compound  symmetry  case  theory  remark  result
wurtzite GaN  P63mc, no. 186  defect pair of an iron dopant on a gallium site and the beryllium interstitial (Fe_{Ga}–Be_{i}), charge +1, spin 2, about Cs symmetry, nucleus: Ga with 4 N at 1.92 to 1.96 Å, 3.23 Å from the atom with the most spin  hybrid DFT (HSE06)  -  quadrupole coupling eQVzz/h of ⁶⁹Ga 5.19 MHz; field-gradient asymmetry η 0.83; net spin on the atom (in its Voronoi cell) 0.009 electrons; net s spin on the atom (in its PAW sphere) 0.003 electrons; net p spin on the atom (in its PAW sphere) 0.004 electrons; net d spin on the atom (in its PAW sphere) 0.003 electrons
bimolecular gas-phase exchange ZrCl4 + In(CH3)3 → Zr(CH3)Cl3 + In(CH3)2Cl  -  -  ωB97X-D3(BJ)  -  Zr-C distance (new bond in the first product) 2.17 Å; Zr-C Mayer bond order (new bond in the first product) 1.09; Hirshfeld charge on the Zr in the first product 0.66 e; In-Cl distance (new bond in the second product) 2.36 Å; In-Cl Mayer bond order (new bond in the second product) 0.92; Hirshfeld charge on the In in the second product 0.62 e
ZrSiO4  I41/amd  Ru migration by the interstitial mechanism, path: the lowest for long-range travel, charge +1  DFT-PBEsol  a change of spin could lower the barrier; a rival form or path lies close; not checked against measurements  migration volume (positive if pressure raises the barrier) 1.4 Å³
Ir(111) (clean surface)  -  ordered monolayer of the thiol C12H23F3S (R-SH → RS* + ½ H2, R = 12,12,12-trifluorododecyl), coverage 4.49 molecules nm⁻², 2 per surface cell  optB88-vdW on rev-vdW-DF2 geometries  not checked against measurements; noisy by about 0.05 eV  work function of the uncoated surface 5.77 eV
Ni3Al  Pm-3m  He migration by the interstitial mechanism  r2SCAN + harmonic transition-state theory  not checked against measurements; run without spin, though r2SCAN would give the crystal moments; most of the impurity would be trapped at vacancies, so a measured diffusivity would be lower  log10 of the diffusivity in m²/s (100 °C) -15.2; log10 of the diffusivity in m²/s (400 °C) -11.0; log10 of the diffusivity in m²/s (800 °C) -9.0; activation energy of diffusion (Arrhenius slope at 400 °C) 0.70 eV; log10 of the diffusion prefactor D0 in m²/s (400 °C) -5.8
hydroxylated m-ZrO2(001) slab with 7.5 bridge-bonded OH per nm² of surface  -  surface O atom (bonded to 2 Zr, and to Hf of the adsorbate; 0.7 Å below the adsorbate-free surface's top heavy atom) beside the adsorbed product of the step O-Hf(NEtMe)3* + H2O → O-Hf(NEtMe)2(OH)* + HNEtMe (earlier: Hf(NEtMe)4 binds at O-H and loses NEtMe as HNEtMe), at a coverage of 0.93/nm²  PBEsol ΔSCF on r2SCAN+rVV10 geometries  its lab check passed, but had no case like this; the product may have lower forms  core-level O 1s binding energy (from the vacuum level of the adsorbate-free surface, calibrated to one measured line) 534.70 eV; core-level O 1s binding-energy shift (relative to the substrate's own line) -0.43 eV
a Si dangling bond (backed by three O) near the interface of SiO2 on Si(001) (model 4)  -  3.3 Å into the amorphous SiO2 from interface 1, total charge 0, reaction: Si• + HF → Si-F + H  HISS  one path at one site in one model; the released atom ends up bonded, not free; the reactants have a lower arrangement; not checked against measurements  energy of the initial state relative to the neutral dangling bond alone and HF in the gas 0.05 eV
a-InGaZnO4 with 6.9 surface OH sites per nm²  -  band of the Ga-O stretch of OH bonded to Ga and Mo (one mode per cell) at the reacting site before the step O-H* + O-MoO2Cl* → (O)2MoO2* + HCl (earlier: MoO2Cl2 binds at O-H and loses Cl as HCl), cell area 1.2 nm²  rev-vdW-DF2  one small patch, and a learned potential made the glass  mean length of the stretching bonds 1.868 Å
process e⁻ + Mn(NH2)(CO)3 → Mn(NH2)(CO)2⁻ + CO (DEA, gas phase)  -  -  r2SCAN-D4//ωB97X-D3(BJ)  not checked against measurements; the double hybrid and the other functionals disagree; a ground state's spin is unsure  thermochemical threshold energy at 0 K 0.41 eV
adsorbed SiH2I2 on tetragonal WSi2(112) (Si termination, 18.5 W/nm² preadsorbed)  -  surface cell area 1.24 nm²  RPBE//rev-vdW-DF2  the same calculation in rev-vdW-DF2 missed its lab check on clean surfaces; an adsorbed state may be short-lived; it may split as it lands; the layer is metastable; it binds differently on the clean surface  change in adsorption energy from the clean surface (positive if weaker) -1.37 eV
dissociation of adsorbed SiHCl3 into SiCl3* and H* on the Co/Si-terminated (100) surface of CoSi at an EtCp precoverage of 1.9 nm⁻²  -  surface cell area 1.56 nm²  harmonic transition-state theory on RPBE//rev-vdW-DF2  it may split as it lands; may be too fast, as any rise to the separated fragments isn't counted; the reactant is unbound in this method, so this means little  log10 of the forward rate constant in s⁻¹ (200 °C) 5.0; log10 of the forward rate constant in s⁻¹ (300 °C) 6.3; log10 of the forward rate constant in s⁻¹ (400 °C) 7.3
atomic H adsorbed on Al/Sc-terminated Al3Sc(111) precovered with 8.6 CH3 per nm²  -  1.16 nm² cell  RPBE//rev-vdW-DF2  the same calculation in rev-vdW-DF2 missed its lab check on clean surfaces  formation energy (against H2(g)) -0.28 eV; change in adsorption energy from the clean surface (positive if weaker) 0.02 eV
hexagonal WC  P-6m2, no. 187  vacancy-mediated iridium diffusion, on the W sublattice, in a pair with one W vacancy  RPBE on r2SCAN geometries  the same calculation in r2SCAN missed its lab check  activation energy of diffusion at a fixed vacancy concentration 3.40 eV
amorphous In-Ga-Zn oxide (In:Ga:Zn = 1:4:1)  -  Zn atom (bonded to 5 O; 2.54 Å from the defect) at interstitial H (charge +1; as a hydroxyl; nearest metals Zn at 2.5 Å, Ga at 2.6 Å, In at 2.6 Å, Ga at 2.8 Å and Ga at 2.8 Å)  LAK on r2SCAN geometries  such values missed their lab check; a learned potential made the glass; includes a lasting rearrangement of the glass  quadrupole coupling C_Q of ⁶⁷Zn 15.6 MHz
rutile TiO2  P42/mnm, no. 136  iridium dopant on a titanium site (Ir_{Ti}), charge +2, spin 3/2, about D2h symmetry  PBEsol on HSE06 geometries  -  net spin on all the Ir atoms 1.35 electrons; net spin on all the O atoms 1.55 electrons; net spin on all the Ti atoms 0.10 electrons
a 5-atom Nb cluster on Mo(110)  -  lowest form found, unreacted with the surface  DFT-PBEsol  the same calculation in r2SCAN+rVV10 missed its lab check  binding energy per atom against isolated adatoms (positive if bound) 0.59 eV; energy to detach one atom as an isolated adatom 0.50 eV; energy per atom relative to the bulk metal 0.27 eV; energy to split into adsorbed clusters of 3 and 2 atoms 0.93 eV
gaseous GaH2(SiMe3)  -  name: dihydrido(trimethylsilyl)gallium  binary-encounter-Bethe (BEB) theory on G0W0 levels//ωB97X-D3(BJ)  not checked against measurements  electron-impact ionization rate coefficient (Maxwellian electrons, kT = 2 eV) 5.3e-16 m³/s; electron-impact ionization rate coefficient (Maxwellian electrons, kT = 3 eV) 4.2e-15 m³/s; electron-impact ionization rate coefficient (Maxwellian electrons, kT = 5 eV) 2.6e-14 m³/s; electron-impact ionization rate coefficient (Maxwellian electrons, kT = 10 eV) 1.3e-13 m³/s
Si(100)-(2×1):H with one H bonded to each Si of every dimer  -  band of the symmetric C-H stretch of CH3 bonded to C (6 modes per cell) at the reacting site after the step Si-H* + Mo(NtBu)2(NMe2)2 → Si-Mo(NtBu)2(NMe2)* + HNMe2, cell area 1.2 nm²  r2SCAN+rVV10  not checked against measurements; the product may have lower forms  infrared intensity (per cell, field normal to the surface) 36 km/mol
amorphous In-Ga-O with In:Ga = 1:2  -  O atom (neighbours Ga at 1.85 Å (which has 4 O), In at 2.17 Å (6 O), Ga at 2.21 Å (5 O), In at 2.28 Å (6 O); 3.78 Å from the defect) at an O vacancy holding one H (charge +1; as H on metal; the missing O was bonded to 3 Ga; nearest metals Ga at 1.9 Å, Ga at 2.3 Å, Ga at 2.7 Å, Ga at 2.9 Å and Ga at 2.9 Å)  DFT (r2SCAN)  such values missed their lab check; a learned potential made the glass; the sign means little, as η is near 1  quadrupole coupling C_Q of ¹⁷O -2.15 MHz; field-gradient asymmetry η 0.85
monoclinic Ga2O3  -  defect pair of a beryllium dopant on a gallium site and a zirconium dopant on a gallium site (Be_{Ga}–Zr_{Ga}), ground-state configuration in each charge state  DFT (r2SCAN)  not checked against measurements  relaxation volume (charge 0) -0.7 Å³; slope of the formation energy with tensile biaxial strain in the (001) plane (charge 0) -12 meV/%; slope of the formation energy with tensile strain under uniaxial stress along [100] (charge 0) -5 meV/%
bare Ru(0001)  -  gain peak (mostly the antisymmetric deformation of CH3 bonded to C) in the infrared difference spectrum (after less before, reacting groups only, field normal to the surface, 20 cm-1 line width) of the step ZnEt* → Zn* + Et* (earlier: ZnEt2 dissociates at its bond to Et), 1.0 nm² cell  r2SCAN+rVV10  such values missed their lab check in r2SCAN+rVV10; the product may have lower forms  harmonic wavenumber 1465 cm-1
DD process e⁻ + WOCl4(NC5H5) → WOCl3(NC5H5)⁺ + Cl⁻ + e⁻ in the gas phase  -  py: pyridine  r2SCAN-D4//ωB97X-D3(BJ)  not checked against measurements  thermochemical threshold energy at 0 K 6.24 eV
H_Al in Al3Ti(110) (Al termination, depth 1.1 Å)  -  H in a side position in the vacancy, including vacancy formation  RPBE on rescaled rev-vdW-DF2 geometries  the same calculation in rev-vdW-DF2 missed its lab check on pure metals  substitution energy (H taken from gaseous ½ H2, Al returned to solid Al) 1.82 eV; segregation energy (from the like site 4.0 Å deep, negative if this site is favored) -0.22 eV
fluorinated (-111)-oriented slab of monoclinic HfO2 with 18.3 × 10¹⁴ fluorine atoms per cm²  -  ligand transfer F* + HBr → Br* + HF, which hands Br to a top Hf atom (originally bonded to 5 F and 3 O), 1.31 nm² surface cell  HSE06-D3(BJ)//r2SCAN+rVV10  not checked against measurements; the starting site has a lower form; the surface is metastable, as it has a lower form  adsorption energy before reaction (negative if bound) -0.39 eV; reaction energy (from the separated reactants to the separated products, in the surface's lowest form found) 0.27 eV